Calculated properties

[r²SCAN] ZrTeO5 (C2/c): mean Bader charge (Zr) = 2.75 e, mean Bader charge (Te) = 3.57 e, mean Bader charge (O) = -1.26 e
[r²SCAN] Ru2CaSrO6 (Pmc2_1): mean Bader charge (Sr) = 1.62 e, mean Bader charge (Ca) = 1.62 e, mean Bader charge (Ru) = 1.83 e, mean Bader charge (O) = -1.15 e